Simulation summary

LAK on r2SCAN geometries gives an In atom (neighbours O at 2.05, 2.10, 2.17, 2.19 and 2.21 Å; nearest metal Ga at 2.97 Å; 2.49 Å from the defect) at an O vacancy (charge +1; the missing O was bonded to 3 In and 1 Zn; nearest metals In at 1.8 Å, Zn at 1.9 Å, In at 2.5 Å, In at 2.6 Å and Ga at 3.5 Å) in amorphous-phase InGaZnO$_4$ (remark: a learned potential made the glass; this form is never the stable one in HSE06) a site-projected s spin magnetisation (PAW sphere) of -0.001 electrons, a p component of the local spin magnetization in the PAW sphere of -0.001 electrons and a d contribution to the atomic spin moment inside the PAW sphere of 0.001 electrons.